SrPbTi2O6 (P4/mmm), +0.5% biaxial strain in the (001) plane; MACE-MPA-0 (machine-learned potential); volume: 12 Å³ per atom
Y3Sc2AlN6 (Cm), biaxial ε_∥ = -0.8%, (100) plane; r2SCAN; volume: 13 Å³ per atom